Computed values

Crystal, Symmetry, Case, Method, Remark, Result
Fe₃Al₄, "C2/m, #12", -, DFT (r2SCAN), -, density of states within about 0.4 eV of the Fermi energy 0.376 states/eV per atom; spin polarization near EF -28.29 %; largest single-site spin moment (m_max) 2.374 μ_B
Fe2Pt9Zn, P4/mmm, -, DFT-PBEsol, -, density of states within about 0.4 eV of the Fermi energy 0.906 states/eV per atom; spin polarization near EF -21.05 %; largest single-site spin moment (m_max) 3.250 μ_B
NbSiSe, "P4/nmm, #129", "Ga dopant on a Si site (GaSi), sublattice concentration 1/8", HSE06+D3(BJ), -, density of states within about 0.4 eV of the Fermi energy 0.352 states/eV per atom
Sc₂Ru₃Co, "R3̄m, #166", "neutral Co-site vacancy (VCo), 24-site supercell", hybrid DFT (HSE06), -, density of states within about 0.4 eV of the Fermi energy 0.504 states/eV per atom; spin polarization near EF -21.05 %; M_tot per cell 1.226 μ_B; largest single-site spin moment (m_max) 2.028 μ_B
HfTiZr2Se2Te6, P1, -, DFT (r2SCAN), -, density of states within about 0.4 eV of the Fermi energy 0.271 states/eV per atom
Sc4BiSe3, Pmmm, "neutral Se interstitial, 32-atom cell", HSE03, -, density of states within about 0.4 eV of the Fermi energy 0.430 states/eV per atom
cupric oxide (CuO), "P4₂/mmc, #131", -, optB86b-vdW, -, density of states within about 0.4 eV of the Fermi energy 0.575 states/eV per atom
Ca₂NiC₂, "P3̄m1, #164", -, DFT (r2SCAN), -, density of states within about 0.4 eV of the Fermi energy 0.469 states/eV per atom
vacancy-ordered double perovskite K₂RuBr₆, -, -, DFT-PBEsol, -, density of states within about 0.4 eV of the Fermi energy 0.473 states/eV per atom; spin polarization near EF -68.55 %; largest single-site spin moment (m_max) 1.323 μ_B
Y₈Sn₅Bi, "I4̄, #82", "neutral Sn-site vacancy (VSn) (site 2 of 2), 28-site supercell", HISS, -, density of states within about 0.4 eV of the Fermi energy 0.678 states/eV per atom
Ti₂GaN MAX phase, -, "In dopant on a Ti site (InTi), 6.25% In doping", HISS, doubtful: the cell isn't fully relaxed, density of states within about 0.4 eV of the Fermi energy 0.304 states/eV per atom
La₂CuMn₃Ge₄, "P4̄m2, #115", "neutral antisite Ge on the Mn sublattice (GeMn) (site 3 of 3), 30-site supercell", DFT-PBEsol, -, density of states within about 0.4 eV of the Fermi energy 0.579 states/eV per atom; spin polarization near EF -20.19 %; M_tot per cell 18.01 μ_B; largest single-site spin moment (m_max) 2.917 μ_B
In₃PSb₂, "P3̄m1, #164", -, optB86b-vdW, -, density of states within about 0.4 eV of the Fermi energy 0.495 states/eV per atom
NbMo₅Pt₂, "P4̄m2, #115", "Zn dopant on a Pt site (ZnPt), sublattice concentration 1/8", rev-vdW-DF2, -, density of states within about 0.4 eV of the Fermi energy 0.984 states/eV per atom
PdCu₂In, "P4/mmm, #123", "Fe dopant on a Cu site (FeCu), sublattice concentration 1/16", GAM, -, density of states within about 0.4 eV of the Fermi energy 0.427 states/eV per atom; spin polarization near EF -14.09 %; M_tot per cell 2.581 μ_B; largest single-site spin moment (m_max) 3.050 μ_B
FeCo₆P₄, "P6̄m2, #187", -, DFT (LDA), not the ground state, density of states within about 0.4 eV of the Fermi energy 0.881 states/eV per atom; spin polarization near EF -40.37 %; largest single-site spin moment (m_max) 2.637 μ_B
Pb2TiNbO6, P4/mmm, -, rev-vdW-DF2, -, density of states within about 0.4 eV of the Fermi energy 0.271 states/eV per atom
V₃Te, "Pm3̄n, #223", "I dopant on a Te site (I_Te), sublattice concentration 1/8", DFT-PBEsol, -, density of states within about 0.4 eV of the Fermi energy 0.660 states/eV per atom
TaNbRu5Co, P4/mmm, -, r²SCAN+rVV10+SOC, -, density of states within about 0.4 eV of the Fermi energy 1.050 states/eV per atom
InCoSb, F-43m, "Ir substituting for Co, 1 in 8", HSEsol, -, density of states within about 0.4 eV of the Fermi energy 0.417 states/eV per atom
Ag14GaGe, Amm2, -, SCAN+rVV10, -, density of states within about 0.4 eV of the Fermi energy 0.277 states/eV per atom
Mg₂Ga, "P6̄2m, #189", "Cd dopant on a Mg site (CdMg) (next to 6 Ga and 6 Mg), sublattice concentration 1/24", SCAN, -, density of states within about 0.4 eV of the Fermi energy 0.386 states/eV per atom
CeNiAlSi₃, "Cmcm, #63", -, DFT-PBEsol, "doubtful: the average over energy may be far from the value at the Fermi level itself, and can even change the other way", density of states within about 0.4 eV of the Fermi energy 0.862 states/eV per atom
IrWO₅, "Amm2, #38", -, DFT (r2SCAN), -, density of states within about 0.4 eV of the Fermi energy 0.252 states/eV per atom